Calculated properties

## amorphous mixed oxide of indium, gallium and zinc in the atomic proportions 2:1:1, O atom (neighbours Ga at 1.97 Å (which has 5 O), Zn at 1.97 Å (4 O), In at 2.06 Å (4 O), In at 2.51 Å (4 O); 2.74 Å from the defect) at an O vacancy holding one H (charge +1; as H on metal; the missing O was bonded to 3 In and 1 Zn; nearest metals Zn at 1.9 Å, In at 2.1 Å, In at 2.5 Å, In at 2.6 Å and Zn at 3.5 Å)
HSE06 ΔSCF on r²SCAN geometries results
remark: not checked against measurements; a learned potential made the glass; without the cell's charged background, about 0.2 eV higher per unit of positive charge
core-level O 1s binding-energy shift (relative to its element's mean in the defect-free film): 0.29 eV

## monoclinic Ga₂O₃, V_Ga–Al_Ga complex, charge -3, on the Ga site with 4 O at 1.84 to 1.87 Å, atom: O with 3 Ga at 1.89 to 1.94 Å, 2.0 Å from the defect
HSE06 ΔSCF on r²SCAN geometries results
remark: such values missed their lab check
core-level O 1s binding-energy shift (relative to the same site in the perfect crystal): -2.19 eV
core-level O 1s binding-energy shift (relative to the mean over O's sites in the perfect crystal): -2.09 eV

## amorphous Al2O3 on amorphous InGaZnO4, O atom (bonded to 1 Al at 1.75 Å, 1 Zn at 1.93 Å and 1 In at 2.05 Å; 0.2 Å into the amorphous InGaZnO4 from the interface) in a stack
r²SCAN ΔSCF on HSE06 geometries results
remark: atoms' shifts narrowly missed their lab check; one small model of the interface
core-level O 1s binding-energy shift (relative to the mean line inside the amorphous InGaZnO4): 0.76 eV

## hydroxylated monoclinic HfO₂ (1̄11) facet with 2.3 terminal OH and 2.3 μ-OH groups per nm², O atom (bonded to C) of intact adsorbed CO, coverage 0.76 per nm²
HSE06 ΔSCF on r²SCAN+rVV10 geometries results
remark: not checked against measurements; less sure, as electrons probably drifted into a level that the hole pulls down
core-level O 1s binding-energy shift (relative to O bonded to C in gaseous CO): -1.82 eV

## amorphous SiO₂ with 4.1 Si-CH₃ groups/nm², O atom (in CO2; bonded to C) of reacted CO2 (turned into C2H3O2 (with CH3 from the slab, on Si)), coverage 0.69 per nm²
HSE06 ΔSCF on r²SCAN+rVV10 geometries results
remark: not checked against measurements; one small patch, and a learned potential made the glass; other products may be lower
core-level O 1s binding-energy shift (relative to O bonded to C in gaseous CO2): -4.48 eV

## amorphous InGaZnO4 with 6.9 OH per nm², O atom (in C5HF6O2; bonded to C, and to Ga of the surface; one of 2 alike) of reacted hexafluoroacetylacetone (enol) (split into C5HF6O2 (on Ga) and H (on O)), coverage 0.86 per nm²
HSE06 ΔSCF on r²SCAN+rVV10 geometries results
remark: not checked against measurements; one small patch, and a learned potential made the glass; the surface is metastable, as it has a lower form; other products may be lower
core-level O 1s binding-energy shift (relative to O bonded to C in gaseous Hhfac): -1.70 eV

## bixbyite Y₂O₃, Si_Y defect, charge -1, on the Y site with 6 O at 2.25 to 2.33 Å, atom: O with 1 Si at 1.70 Å and 3 Y at 2.40 to 2.47 Å, 1.7 Å from the defect
HSE06 ΔSCF on r²SCAN geometries results
remark: such values missed their lab check
core-level O 1s binding-energy shift (relative to the perfect crystal): 0.71 eV

## hafnon (HfSiO₄), V_Si–V_O complex, charge -2, atom: O with 2 Hf at 1.92 to 1.99 Å, 1.7 Å from the defect
HSE06 ΔSCF on r²SCAN geometries results
remark: such values missed their lab check
core-level O 1s binding-energy shift (relative to the perfect crystal): -3.10 eV